Task: estimate the r²SCAN result for O vacancy in the vicinity of the a-SiO2/a-La2O3 interface (within a-SiO2, 1.6 Å beyond interface 1, first shell of 2 Si) (remark: one site in one model; the defect moves or rebonds away from this site; not converged with the cell's size; the same calculation in HSE06 missed its lab check).
Answer: (+2/0) charge transition level above the a-La2O3 VBM 1.88 eV